Calculated properties

| crystal | space group | case | functional | work function φ [eV] |
|---|---|---|---|---|
| MnAu3 | I4/mmm | (100) surface, 8.0 Å film | DFT-r2SCAN | 4.74 |
| Ag5Cu3 | I4mm | (100) face, 7.9 Å slab | WC | 4.20 |